Simulation summary

Q: What does r2SCAN+rVV10 give for Sc4AsTe4 (001) (C2/m) (Te-terminated, with Sc and Te beneath)?
A: The surface energy σ is 0.44 J/m2.

Q: What does r2SCAN+rVV10 give for TiAs2Te6 (C2/m)?
A: The calculated 1L band gap is 0.00 eV.

Q: What does r2SCAN+rVV10 with HSE06 band edges give for the Te_Hg defect in MgHg3Te4 (magnesium mercury telluride) (P-43m)?
A: The number of unpaired electrons in the +2 charge state is 0.00, the number of unpaired electrons in the +1 charge state is 1 and the number of unpaired electrons in the 0 charge state is 0.00.

Task: estimate the DFT (r2SCAN) result for the (14-50) surface of Y3IrO6 (R-3) (ending in YO2 over YIrO2).
Answer: surface energy σ 1.75 J/m2

Q: What does r2SCAN with HSE06 band edges give for the F_O defect in Mg3HgO4 (magnesium mercury oxide) (Cmmm) (Wyckoff position 4h (0.22, 0, 0.5), chemical potentials set by the host's decomposition phases)?
A: The formation energy in the +1 charge state with the Fermi level at the valence band maximum is -0.67 eV, the formation energy in the 0 charge state with the Fermi level at the valence band maximum is 1.47 eV and the formation energy in the -1 charge state with the Fermi level at the valence band maximum is 4.20 eV.

Q: What does DFT (r2SCAN) give for the (001) facet of SrPtGe3 (strontium platinum germanide) (I4mm) (Sr-terminated, with Ge beneath)?
A: The work function Φ is 2.31 eV.

Q: What does r2SCAN with HSE06 band edges give for the Tb_Mo defect in MoTeO6 (R-3) (remark: 4f levels left out)?
A: The transition level (+3/+1) above E_v is 1.57 eV and the transition level (+3/+1) below E_c is 1.31 eV.

Task: estimate the hybrid DFT (HSE06) result for a nearest-neighbor Sn_Si–Ni_i pair in diamond cubic Si (remark: Sn_Si–Ni_i(0) is lower with its parts further apart).
Answer: total spin moment for q = 0 0 Bohr magnetons

Q: What does hybrid DFT (HSE06) give for a nearest-neighbor C_O–Ta_Hf pair in baddeleyite-type HfO2?
A: The association energy (energy released on pairing) for Fermi energy at mid-gap is 0.92 eV, the association energy (energy released on pairing) for Fermi energy at the conduction band edge is -0.13 eV and the association energy (energy released on pairing) for neutral pair from neutral constituents is 2.69 eV.

Q: What does r2SCAN with HSE06 band edges give for the La_Ca defect in CaCuAs (calcium copper arsenide) (P63/mmc) (under the most favorable growth conditions for the defect)?
A: The formation energy with the Fermi level at midgap is 1.00 eV.

Q: What does DFT (r2SCAN) give for the (110) surface of LaPd (Cmcm) (ending in Pd over La)?
A: The outward relaxation of surface Pd atoms relative to the slab center is -0.36 Å.

Q: What does r2SCAN with HSE06 band edges give for interstitial Cu in MgSO4 (Pnma) (in the growth that favours it most) (remark: further charges may be stable)?
A: The formation energy in the +2 charge state with the Fermi level at the valence band maximum is -3.53 eV, the formation energy in the +1 charge state with the Fermi level at the valence band maximum is -1.59 eV, the formation energy in the 0 charge state with the Fermi level at the valence band maximum is 5.06 eV and the formation energy in the -1 charge state with the Fermi level at the valence band maximum is 10.00 eV.

Q: What does r2SCAN with HSE06 band edges give for Cl on O's site in Bi2O2(SO4) (C2/c) (site 8f at 0.25 0.47 0.62)?
A: The ZPL for capture of a valence-band hole (initial charge state 0) is 3.33 eV, the relaxation energy E_rel (hole capture, initial charge 0) is 1.11 eV, the mean phonon energy ħω for hole capture at q = 0 is 44 meV, the HR factor S, lower limit (h⁺ capture, charge state 0) is 25.3, the classical hole capture barrier from the configuration coordinate diagram (initial charge 0) is 1.11 eV and the PL peak position for radiative hole capture by the 0 charge state is 2.22 eV.

Task: estimate the DFT (r2SCAN) result for the (20-1) facet of NiV2S4 (nickel vanadium sulfide) (C2/m) (S-terminated, with VS beneath).
Answer: mean of the two principal surface stresses (tension positive) 1.6 N/m

Q: What does DFT (r2SCAN) give for a nearest-neighbor Mg_Ga–H_i pair in zinc blende GaP?
A: The metastable double acceptor level (-1/-2) above E_v is 1.04 eV.

Q: What does hybrid DFT (HSE06) give for Si on Ga's site in La2CuGaSe5 (Cmc21)?
A: The donor level (+1/0) above E_v is 1.39 eV and the donor level (+1/0) below E_c is 0.01 eV.